According to PW91, Na3CuBr4 (P-43m) has a shear modulus (Hill average) of 0.86 GPa, a Young's modulus (Hill average) of 2.55 GPa and an elastic constant C44 of 0.58 GPa.
According to PET-OMat-S (machine-learned potential), In4TiAlAs5P (Cm) has a shear modulus (Hill average) of 22.30 GPa, a Young's modulus (Hill average) of 58.79 GPa, a Poisson's ratio (Hill average) of 0.318, a longitudinal speed of sound in a polycrystal of 4.184 km/s, a transverse speed of sound in a polycrystal of 2.162 km/s and an elastic Debye temperature of 239.4 K.
According to MACE-MPA-0 (machine-learned potential), ScLaO3 (C2/c, No. 15) has a shear modulus (Hill average) of 72.77 GPa, a Young's modulus (Hill average) of 186.0 GPa, a Poisson's ratio (Hill average) of 0.278, a longitudinal speed of sound in a polycrystal of 6.458 km/s, a transverse speed of sound in a polycrystal of 3.580 km/s and an elastic Debye temperature of 497.9 K.
According to PBE, Al2PAs (P-4m2) (on the lattice of Ga2PAs) has a shear modulus (Hill average) of 44.31 GPa, a Young's modulus (Hill average) of 110.0 GPa, an elastic constant C11 of 137.8 GPa, an elastic constant C12 of 24.52 GPa and an elastic constant C13 of 49.97 GPa.
According to EAM (force field), Fe6PtNi (P4/mmm, No. 123) (remark: doubtful: it relaxed to a cell whose proportions differ from the given one's by over 8%) has a shear modulus (Hill average) of 79.44 GPa, a Young's modulus (Hill average) of 209.6 GPa, an elastic constant C11 of 338.2 GPa, an elastic constant C12 of 84.25 GPa, an elastic constant C13 of 164.7 GPa and an elastic constant C33 of 234.7 GPa.
At the PBEsol level, CdHg5Te6 (P31m) shows a shear modulus (Hill average) of 13.49 GPa, a Young's modulus (Hill average) of 36.50 GPa, an elastic constant C11 of 60.21 GPa, an elastic constant C12 of 35.31 GPa, an elastic constant C13 of 27.31 GPa and an elastic constant C33 of 72.36 GPa.
At the SevenNet-l3i5 (machine-learned potential) level, tin dioxide (P3_221, No. 154) shows a shear modulus (Hill average) of 6.94 GPa, a Young's modulus (Hill average) of 18.10 GPa, an elastic constant C11 of 22.04 GPa, an elastic constant C12 of 10.86 GPa, an elastic constant C13 of 8.98 GPa and an elastic constant C33 of 39.05 GPa. Experiment gives SnO2 (P42/mnm) a shear modulus of 101.7 GPa and a Young's modulus of 230 GPa (typical, dense ceramic).
According to PET-OMat-S (machine-learned potential), Mn2Cd2N (Cmmm) (remark: doubtful) has a shear modulus (Hill average) of 29.41 GPa, a Young's modulus (Hill average) of 76.26 GPa, a Poisson's ratio (Hill average) of 0.296, a longitudinal speed of sound in a polycrystal of 3.670 km/s, a transverse speed of sound in a polycrystal of 1.974 km/s and an elastic Debye temperature of 264.1 K.